InNaSe2 (P-6m2, #187) by PBEsol -> E_f -0.51 eV/atom
Pb5SnPt6 (R32, #155) by HSE06 -> lowest optical phonon frequency at Γ (imaginary shown as negative) 54.21 cm⁻¹
ZnHg2PbS4 (I-42m, #121), constrained to the CdHg2ZnS4 lattice by PET-OMAD-S (machine-learned potential) -> lowest optical phonon frequency at Γ (imaginary shown as negative) -28.89 cm⁻¹
MnSr2O3 (Immm, #71), uniaxial strain ε = -1% along [010] by r²SCAN -> cell length a 3.589 Å, cell parameter along the b axis 3.855 Å, c-axis lattice parameter 12.71 Å, mass per unit volume 5.254 g/cm³, mean NN distance 2.136 Å, minimum first-shell coordination distance d_min of O 1.927 Å